SevenNet-0 (machine-learned potential) predicts that the neutral Te vacancy (next to 4 Te and 2 Y) in a sheet of LaYTe₆ (32-atom supercell, referenced to the pure elements) has a defect formation energy of 0.31 eV.
revPBE predicts that the neutral H vacancy (4-fold site) in TiNbH₄ [No. 166] (24-atom supercell, referenced to the pure elements) (remark: doubtful: it includes the strain energy of another functional's geometry) has a defect formation energy of 0.31 eV.
PET-MAD-S 1.6+D3(BJ) (machine-learned potential) gives ZrSn₃S₈ [No. 164] an energy of formation of -0.89 eV per atom.
PBE gives BaSrBiSb5 [P4/mmm] a computed band gap of 0.00 eV.
HSE06+D3(BJ) predicts that the CdHg₂Te₃ (010) surface [No. 44] (6.9 Å slab) has an ionization potential of 5.55 eV.
PBE predicts that La incorporated on the Mg sublattice (site 2 of 2) in Mg₂Zn₅O₇ [No. 160] (1-in-6 replacement) (remark: doubtful) has a computed widest gap near the Fermi level of 0.826 eV.
PBE predicts that a (100) film of ordered Zr₀.₅Ti₀.₅O₂ (≈10 Å thick, O → S substitution at the outermost O sites) has an electron affinity of 4.96 eV.
PBEsol+D3(BJ) gives ordered Mg₀.₅Zn₀.₅In₂S₄ [No. 216] a bulk modulus of 77 GPa.
SevenNet-0 (machine-learned potential) gives LaY [P3m1] a bulk modulus of 30 GPa.
r2SCAN gives a neutral Ga-on-Al antisite (site 1 of 2) in GaAlP2 [R3m] (under -2.4% of biaxial strain in the (0001) plane ({111} on the underlying cubic axes), 32-atom cell, from the pure elements) (remark: doubtful: it includes the strain energy of another functional's geometry) a defect formation energy of 0.46 eV.
HSE06 predicts that N substituting for O (site 6 of 6) in W3MoO12 [P4] (8.33% N) has a computed widest gap near the Fermi level of 0.623 eV, a computed gap between filled and empty levels of 0.623 eV, a net spin moment of the cell of 1 μB and a largest spin moment on one atom of 0.551 μB.
HSE06@PBE predicts that the (100) surface of ZrO2 [Pca21] (5.3 Å film) (remark: doubtful: the cells may differ in a second way, such as a distortion that only some of them made, so their differences needn't come from the stated change) has a computed band gap of 5.68 eV. Experimentally, ZrO2 (phase not stated) has a band gap of 5.8 eV (gate oxide).
PBE+D3(BJ) predicts that ordered Bi₂SeS₁.₅Te₀.₅ [No. 8] has a volume of 27.6 Å³ per atom.
PBE predicts that Bi substituting for Te in MnTe2 [Pa-3] (6.25% Bi) has a density of states within about 0.4 eV of the Fermi level of 0.702 states/eV per atom, a spin polarisation near the Fermi level of -17.65 %, a net spin moment of the cell of 26.46 μB and a largest spin moment on one atom of 3.616 μB.
LDA predicts that AlSb [No. 156] (ε_biaxial = +2.25%, strain plane (0001)) has a lattice constant a of 4.418 Å and a lattice constant c of 7.041 Å.
LDA predicts that a sheet of NbS₂ [No. 194] (N = 4 layers) has a work function of 6.36 eV.